{"compound": "CuNi2Ir", "space_group": "P4/mmm, no. 123", "method": "r2SCAN", "cell length a [angstrom]": 2.618, "c lattice constant [angstrom]": 6.839, "calculated density [g cm⁻³]": 13.22, "average nearest-neighbor distance ⟨dNN⟩ [angstrom]": 2.505, "average distance between Ir and its 12 nearest neighbours [angstrom]": 2.573}
{"compound": "Hf4SSe7", "space_group": "P3m1", "method": "rVV10", "softest optical mode frequency at q = 0 (negative if unstable) [1/cm]": 14.76}